Crystal, Space group, Case, Theory, Result
ordered W0.5Mo0.5O2, Cmmm, -0.75% strain applied along the [010] axis, PBE, longest W–neighbour distance in the first coordination sphere 2.034 Å; strain averaged over the two transverse directions 0.125 %
W4Se5S3, Cm, -3.6% biaxial strain in the (100) plane, PBE+D3(BJ), longest W–neighbour distance in the first coordination sphere 2.522 Å; relative change in the (100) interplanar spacing 1.383 %
WVO4, Pmma, -0.5% strain applied along the [100] axis, PBE, longest W–neighbour distance in the first coordination sphere 1.992 Å; strain averaged over the two transverse directions 0.166 %
ordered W0.75Mo0.25Se1.5Te0.5, Pmm2, -, PBE+D3(BJ), longest W–neighbour distance in the first coordination sphere 2.698 Å